DFT results

Task: estimate the r²SCAN result for YTaOsPtSb2 in Pmn21.
Answer: bulk modulus 143 GPa

Task: estimate the G0W0 from r²SCAN result for CdHgMg in I4mm, no. 107.
Answer: lifetime of electrons at 2 eV by G0W0 11.0 fs, inelastic mean free path of electrons at 2 eV by G0W0 14.7 nm, inelastic mean free path of electrons at 5 eV by G0W0 3.8 nm, lifetime of holes at 2 eV by G0W0 10.2 fs and inelastic mean free path of holes at 2 eV by G0W0 12.2 nm

Q: What does r²SCAN give for Sb6Sn5 in Cmmm, no. 65?
A: The formation energy is 0.1 eV/atom.

Task: estimate the r²SCAN result for BiPt2Sn in P-6m2, no. 187.
Answer: theoretical band gap 0.0 eV

Task: estimate the r²SCAN+rVV10 result for Rh2ScTe2Tm in P-4m2, no. 115 (remark: 4f moments left out).
Answer: magnetic moment 0.0 μB/atom

Task: estimate the HSE06 result for ZrSnO3 in R-3.
Answer: theoretical band gap 3.5 eV

Task: estimate the r²SCAN result for an orthorhombic LaLuO3(001) slab.
Answer: surface energy 1.3 J/m2

Task: estimate the r²SCAN+U result for Fe2LiO8Rh3 in P4_332, no. 212.
Answer: bulk modulus 186 GPa

Task: estimate the r²SCAN result for Ac3Au3As4 in I-43d.
Answer: formation energy -1.0 eV/atom

Task: estimate the r²SCAN result for Ag4MoO4 in I-4.
Answer: density 6.81 g/cm³, energy above competing phases 36 meV/atom and cohesive energy 4.15 eV/atom

Q: What does anisotropic Eliashberg theory in r²SCAN give for Ag4Mg in I4/m, no. 87?
A: The superconducting temperature by anisotropic Eliashberg theory in r2SCAN is 0.0 K.

Task: estimate the r²SCAN result for a CCoY(013) slab in Pmmm, no. 47.
Answer: surface energy 1.7 J/m2